Sc2GeSiO7 (Cm), -1.5% biaxial strain in the (001) plane | rigid-ion Morse (force field) | average volume per atom 11.9 Å³ per atom
LaAgSb2 (P4/nmm) | PET-OMat-S (machine-learned potential) | average volume per atom 26.8 Å³ per atom